Calculated properties

Q: What does PBEsol give for Cd₃Sn₃S₄Se₂ (space group P3m1) (remark: without LO-TO splitting)?
A: The highest phonon wavenumber at q = 0 (without LO–TO splitting) is 240 cm-1.

Task: estimate the r²SCAN result for NaRuO3 (space group R-3c) (remark: without LO-TO splitting).
Answer: highest phonon wavenumber at q = 0 (without LO–TO splitting) 801 cm-1

Q: What does HISS give for Cd₂Fe₃Si (space group R-3m)?
A: The average volume per atom is 15.5 Å^3/atom.

Task: estimate the LDA result for Ca₄ZnO₅ (space group I4) (remark: doubtful: it includes the strain energy of another functional's geometry).
Answer: E_f -3.01 eV atom⁻¹

Task: estimate the r²SCAN result for Sr₂CN₂Cl₂ (space group C2/m).
Answer: minimum optical phonon frequency ω_min at the Γ point (imaginary modes negative) 90.57 cm-1, lattice thermal conductivity (κxx + κyy + κzz)/3 at 300 K 4.305 W m-1 K-1 and κl,avg (300 K, no isotope scattering) 4.344 W m-1 K-1

Task: estimate the PBEsol+SOC result for ScCuCoGa (space group F-43m).
Answer: density of states within about 0.2 eV of the Fermi energy 0.751 states/eV per atom

Q: What does PET-MAD-S 1.6 (machine-learned potential) give for ordered Ge₀.₅Si₀.₅O₂ (space group Cmmm) (ε_biax = -1% in the (001) plane)?
A: The total energy per atom referenced to zero strain is 2.495 meV/atom and the mean in-plane normal stress in the tension-positive convention is -4.794 GPa.

Task: estimate the HSE06 result for Ag₂CdGeSe₂S₂ (space group P1).
Answer: theoretical minimum direct energy gap 1.536 eV

Task: estimate the BLYP result for BeCuAgGeSe₄ (space group I-4).
Answer: average volume per atom 23.9 Å^3/atom

Q: What does optB88-vdW give for Hf₆Al₃CN₂ (space group C2/m)?
A: The density of states within about 0.4 eV of the Fermi energy is 0.304 states/eV per atom.

Q: What does PBEsol give for Mo2VSi6 (space group C222)?
A: The minimum optical phonon frequency ω_min at the Γ point (imaginary modes negative) is 183.4 cm-1, the total EPC strength λ is 0.199 and the electron mean free path λ (300 K) is 8.806 nm.

Task: estimate the PBEsol result for ZrZnIn₂ (space group P4/mmm).
Answer: E_f -0.32 eV atom⁻¹

Q: What does r²SCAN give for PtNiCuAl₃ (space group P3m1) (under uniaxial strain of +2.4% in the [1-100] direction)?
A: The density of states within about 0.2 eV of the Fermi energy is 0.242 states/eV per atom, the intraband plasma frequency ωp (isotropic average) is 6.177 eV, the directionally averaged resistivity–mean free path product is 11.86 10⁻¹⁶ Ω m² and the stress along the uniaxial loading direction (positive for tension) is 3.166 GPa.

Task: estimate the PBEsol result for BaIrH6 (space group R-3m) (remark: without LO-TO splitting).
Answer: highest phonon wavenumber at q = 0 (without LO–TO splitting) 2089 cm-1

Q: What does HSE06 give for Tl₂SbBi (space group I-42d)?
A: The E_f is 0.12 eV atom⁻¹.

Task: estimate the r²SCAN+D3(BJ) result for SnTe₂ (space group P2₁/c).
Answer: average volume per atom 37.2 Å^3/atom